Q: What does AM05 give for Fe3Mn6GeSi2 (space group P-3m1) (remark: doubtful: it includes the strain energy of another functional's geometry)?
A: The enthalpy of formation is -0.28 eV per atom.

Task: estimate the r²SCAN result for KB2C6 (space group Amm2) (remark: doubtful: it includes the strain energy of another functional's geometry).
Answer: enthalpy of formation -0.09 eV per atom

Q: What does PBE give for ordered Ba0.5Ca0.5HfO3 (space group P4/mmm) (remark: doubtful)?
A: The enthalpy of formation is -3.32 eV per atom.

Q: What does PBE give for Re2MoTi (space group Fm-3m)?
A: The enthalpy of formation is -0.28 eV per atom.

Q: What does LDA give for InGaSeTe (space group Pbcm) (remark: doubtful: it includes the strain energy of another functional's geometry)?
A: The enthalpy of formation is -0.34 eV per atom.

Task: estimate the PET-OMat-S (machine-learned potential) result for ordered PtGe0.5Si0.5 (space group P2_1).
Answer: enthalpy of formation -0.41 eV per atom

Q: What does rev-vdW-DF2 give for Zn2SnSe2Te (space group P3m1)?
A: The enthalpy of formation is -0.36 eV per atom.

Q: What does PBE give for ordered Hf0.25Zr0.25Ti0.5O2 (space group Pm)?
A: The enthalpy of formation is -3.22 eV per atom.

Task: estimate the r²SCAN result for Pb3HfTiO7 (space group I4mm).
Answer: enthalpy of formation -2.41 eV per atom

Q: What does MACE-MPA-0 (machine-learned potential) give for Ba2ZnAsBi (space group Ima2)?
A: The enthalpy of formation is -0.81 eV per atom.

Q: What does PBE+U give for LiTmMnO4 (space group P4/nmm)?
A: The enthalpy of formation is -2.62 eV per atom.

Q: What does LDA give for WSSe (space group P-3m1) (remark: doubtful: it includes the strain energy of another functional's geometry)?
A: The enthalpy of formation is -0.80 eV per atom.

Task: estimate the r²SCAN+rVV10 result for ordered Ge0.5Sn0.5O (space group P4mm) (remark: doubtful: it includes the strain energy of another functional's geometry).
Answer: enthalpy of formation -1.29 eV per atom

Task: estimate the PBEsol result for WNa2F4Cl2 (space group P4/mmm) (remark: doubtful: it includes the strain energy of another functional's geometry).
Answer: enthalpy of formation -1.68 eV per atom

Q: What does r²SCAN give for In3AsSb2 (space group P3m1) (remark: doubtful: it includes the strain energy of another functional's geometry)?
A: The enthalpy of formation is -0.27 eV per atom.

Q: What does r²SCAN+rVV10 give for TaScSr2O6 (space group P4/mmm) (remark: doubtful: it includes the strain energy of another functional's geometry)?
A: The enthalpy of formation is -3.52 eV per atom.

Task: estimate the MACE-MPA-0 (machine-learned potential) result for MnP-type palladium monogermanide.
Answer: enthalpy of formation -0.46 eV per atom

Q: What does PBE give for Co6NbV (space group P4/mmm) (remark: doubtful: it includes the strain energy of another functional's geometry)?
A: The enthalpy of formation is -0.11 eV per atom.

Task: estimate the PBEsol result for Ru6HfSrSi4 (space group P6/mmm).
Answer: enthalpy of formation -0.43 eV per atom

Q: What does r²SCAN give for ordered Mg0.5Zn0.5TiO3 (space group Cm) (remark: doubtful: it includes the strain energy of another functional's geometry)?
A: The enthalpy of formation is -2.88 eV per atom.

Q: What does PBE+U give for Pd3MnRb4F12 (space group Cmmm)?
A: The enthalpy of formation is -2.35 eV per atom.

Q: What does PET-OMat-S (machine-learned potential) give for ScInN2 (space group C2/m)?
A: The enthalpy of formation is -0.81 eV per atom.

Task: estimate the r²SCAN+D4 result for calcium acetylide-II (remark: doubtful: it includes the strain energy of another functional's geometry).
Answer: enthalpy of formation -0.19 eV per atom
In the lab, CaC2 (I4/mmm) shows a formation enthalpy of -62.7 kJ/mol (298 K).

Task: estimate the TPSS result for TaSiC2 (space group P3m1) (remark: doubtful: it includes the strain energy of another functional's geometry).
Answer: enthalpy of formation -0.01 eV per atom